r2SCAN+rVV10 gives the reaction Si-H* + MoCp2H2 → Si-MoH(C5H5)2* + H2 (MoCp2H2 = bis(cyclopentadienyl)dihydridomolybdenum) on Si(100)-(2×1) with two H per dimer, one on each dimer atom (1.18 nm² cell) a d(Mo–Si) of the new bond in the product of 2.58 Å.